Simulation summary

We ran GGA-PBEsol on a (110) thin film of MgRu₂Al₃ (slab thickness of about 9 Å, indexed in the ordered cell, Al atoms nearest the surface replaced with Ga) and found that its computed band gap Eg is 0.00 eV.

We ran HSE on a (010)-oriented surface of ordered In₀.₈Ga₀.₂P₀.₈As₀.₂ [Imm2, orthorhombic] (8.2 Å thick film) and found that its computed band gap Eg is 1.76 eV.

We ran r²SCAN on Ba₂ZrS₂Te₂ [I4/mmm, tetragonal] and found that its computed band gap Eg is 0.29 eV.

We ran HSE on Hf₅Ru₄Co [P4/mmm, tetragonal] and found that its computed band gap Eg is 0.00 eV.